When tungsten molybdenum oxide (W<sub>2</sub>MoO<sub>9</sub>) [P-3m1, no. 164] (+2.4% isotropic strain within the (0001) plane) is calculated with DFT-PBE, the strain perpendicular to the (0001) plane is -2.738 %.

When Ge<sub>2</sub>InGaTe<sub>5</sub> [P3m1, no. 156] (+2% isotropic strain within the (0001) plane) is calculated with rev-vdW-DF2, the strain perpendicular to the (0001) plane is -2.509 %.

We ran DFT-PBEsol on Zr2Ta3C5 [R-3m] (-3.6% biaxial strain in the (0001) plane) and found that its strain perpendicular to the (0001) plane is 2.474 %.

We ran DFT-PBEsol on cobalt manganese sulfide (Co<sub>3</sub>Mn<sub>2</sub>S<sub>2</sub>) [R-3m, no. 166] (-4.5% isotropic strain within the (0001) plane) and found that its strain perpendicular to the (0001) plane is 4.197 %.

When GeSi<sub>13</sub> [R3m, no. 160] (+2% isotropic strain within the (0001) plane) is calculated with DFT-PBE, the strain perpendicular to the (0001) plane is -0.765 %.

When indium gallium oxide (InGaO<sub>3</sub>) [R-3, no. 148] (-1.2% isotropic strain within the (0001) plane) is calculated with DFT-PBEsol, the strain perpendicular to the (0001) plane is 1.081 %.

When Zr<sub>3</sub>Ge<sub>3</sub>N<sub>8</sub> [R3, no. 146] (-1% isotropic strain within the (0001) plane) is calculated with DFT-r2SCAN, the strain perpendicular to the (0001) plane is 0.416 %.

We ran DFT-PBEsol on quartz (silica) [P3<sub>2</sub>21, no. 154] (+2% isotropic strain within the (0001) plane) (remark: doubtful) and found that its strain perpendicular to the (0001) plane is -0.255 %.